First-principles data

compound & space group & theory & volume [Å3/atom] \\
\hline
BeHgGeS4 & I-4 & SevenNet-0 (machine-learned potential) & 22 \\